{"compound": "triclinic C2H9N5S7", "space_group": "P-1, No. 2", "method": "HLE17", "remark": "doubtful", "hole mass (harmonic mean over directions) [m_e]": 3.610}
{"compound": "C6H8B2O4", "space_group": "P-1", "system": "+1.2% biaxial strain in the (010) plane", "method": "r2SCAN+D4", "remark": "doubtful", "hole mass (harmonic mean over directions) [m_e]": 1.732}
{"compound": "orthorhombic Ba2CaOP2Sr", "space_group": "Cmcm, No. 63", "method": "AM05", "hole mass (harmonic mean over directions) [m_e]": 0.271, "energy relative to the Immm order [meV/atom]": -8.002}
{"compound": "BaMgAg2As2O8", "space_group": "P-3", "system": "on the lattice of BaMgAg2V2O8", "method": "GGA-PBEsol", "remark": "doubtful", "hole mass (harmonic mean over directions) [m_e]": 1.875}
{"compound": "tetragonal AlBN2", "space_group": "P-4m2, No. 115", "system": "(110) biaxial strain, ε = +1.5%", "method": "GGA-PBEsol", "hole mass (harmonic mean over directions) [m_e]": 0.838, "energy relative to the unstrained cell [meV/atom]": 5.121, "mean in-plane stress, positive in tension [GPa]": 6.869}
{"compound": "triclinic C12H14Cl4N4O2Pt", "space_group": "P-1, No. 2", "system": "under 1.5 GPa", "method": "GLLB-SC", "remark": "doubtful", "hole mass (harmonic mean over directions) [m_e]": 3.961}
{"compound": "hexagonal Br3HSi", "space_group": "P63, No. 173", "method": "DFT-LDA", "hole mass (harmonic mean over directions) [m_e]": 2.339}
{"compound": "Li2SnBr6", "space_group": "P-31m", "method": "TASK", "hole mass (harmonic mean over directions) [m_e]": 1.256}
{"compound": "orthorhombic In2N6Sc3Y", "space_group": "Amm2, No. 38", "method": "rSCAN", "remark": "doubtful", "hole mass (harmonic mean over directions) [m_e]": 0.747}
{"compound": "monoclinic Cd2Se3TeZn2", "space_group": "C2, No. 5", "system": "(001) biaxial strain, ε = -1%", "method": "r²SCAN", "remark": "doubtful: the result may have an error that comes from the set-up or the analysis", "hole mass (harmonic mean over directions) [m_e]": 0.255}
{"compound": "monoclinic C3H6O", "space_group": "P21/c, No. 14", "system": "under 1.5 GPa", "method": "r2SCAN+D3(BJ)", "hole mass (harmonic mean over directions) [m_e]": 5.019}
{"compound": "orthorhombic CdPb2S2Se", "space_group": "Imm2, No. 44", "system": "sheared by +2.25% between the [001] and [100] axes", "method": "r²SCAN", "hole mass (harmonic mean over directions) [m_e]": 0.263, "energy relative to the unstrained cell [meV/atom]": 1.234, "shear stress [GPa]": 0.694}